Calculated properties

otherwise H-saturated Si(110) surface, band of the Si-H stretch of SiH bonded to three Si (2 modes per cell) at the reacting site before the step SiH2Cl2(g) → SiHCl2* + H* (at two bonded surface atoms (bare Si and bare Si)), cell covering 1.3 square nanometres / GGA-PBEsol (remark: not checked against measurements) / out-of-plane IR intensity per cell 15 km/mol
otherwise H-covered 3C-SiC(001)-2×1, band of the Si-C stretch of CH bonded to C and Si (mixed with the motion of the slab's own bonds; 2 modes per cell) at the reacting site after the step C2H2(g) → C2H2* (at the two atoms of one dimer (bare Si and bare Si)), cell covering 1.5 square nanometres / r²SCAN+rVV10 (remark: not checked against measurements; the product may have lower forms; less sure, as it couples to atoms that were held) / out-of-plane IR intensity per cell 11 km/mol